First-principles data

Compound & Space group & Case & Theory & Unit-cell edge length a [Å] & c lattice constant [Å] & Average distance from the dopant site to its 4 nearest neighbors [Å] & Lattice volume change on a per-atom basis [%] \\
\hline
CdHg4Te5 & I-4m2 & In substituting for Hg (site 2 of 2), 12.5% In & DFT-PBEsol & 4.636 & 32.62 & 2.855 & 1.438 \\